Computed values

formula & space group & functional & Fermi-level DOS projected onto Ba 5d orbitals (per eV per Ba atom) & Fermi-level DOS projected onto Sr 4d orbitals (per eV per Sr atom) & Fermi-level DOS projected onto Ag 4d orbitals (per eV per Ag atom) \\
\hline
Ba-Sr-Mg-Ag compound BaSrMgAg & No. 216 & DFT (r2SCAN) & 1.17 & 1.08 & 0.041 \\